[LDA] PdNiSi2 in Pmc21, (010) surface, 11.7 Å film: calculated band gap = 0.00 eV
[RPBE] monoclinic strontium zinc tungstate: calculated band gap = 3.02 eV
[PBEsol] Ag₂Ni₃Sn₂(001) surface in C2/m, #12, slab thickness = 10.0 Å: calculated band gap = 0.00 eV
[r2SCAN] nickel monoaluminide, (001)-oriented slab, approximately 10 Å thick, indexed in the ordered unit cell, with Sn on the outermost Al sites: calculated band gap = 0.00 eV